Computed values

- Al$_2$GaScAs$_4$ (#139): DFT (LDA) density of states within about 0.2 eV of the Fermi level 0.409 states/eV per atom
- Zr$_2$SSe$_2$Te (#8): r²SCAN+rVV10 (remark: doubtful) density of states within about 0.2 eV of the Fermi level 0.078 states/eV per atom
- Si$_2$SnGeO$_8$ (#35): TPSS (remark: doubtful: it includes the strain energy of another functional's geometry) energy of formation -2.17 eV per atom
- Li2LaIn (Fm-3m), on the lattice of Li2MgIn: DFT-PBEsol computed band gap 0.00 eV